{"compound": "P2SI4", "space_group": "Fdd2", "method": "DFT-r2SCAN", "volume per atom [Å³ per atom]": 42}
{"compound": "CsK2Sb", "space_group": "Fm-3m", "method": "diffusion Monte Carlo on cohesion (with LDA's fixed nodes)", "atomisation energy per atom calculated with diffusion QMC [eV/atom]": 1.87}
{"compound": "Ca4ScAsS4", "space_group": "I4/mmm", "method": "DFT-r2SCAN", "density ρ [g/cc]": 3.01, "E_hull (compound itself excluded from the hull) [meV/atom]": 45, "cohesive energy (E_coh) [eV/atom]": 4.95}
{"compound": "ScGaO", "space_group": "No. 14", "method": "DFT-r2SCAN", "magnetic moment per atom [μB per atom]": 0.0}
{"compound": "BaYCuO3", "space_group": "No. 57", "method": "r2SCAN+rVV10", "theoretical Eg (direct) [eV]": 2.43}
{"compound": "BaAg2MnO6", "space_group": "No. 2", "method": "DFT-r2SCAN", "E_form [eV/atom]": -1.2}
{"compound": "La2MgO4", "space_group": "No. 12", "method": "DFT-r2SCAN", "E_form [eV/atom]": -3.3}
{"compound": "Ca4Mg3FeSi8O24", "space_group": "No. 1", "method": "r2SCAN+U", "G-modulus [GPa]": 68, "E-modulus [GPa]": 170}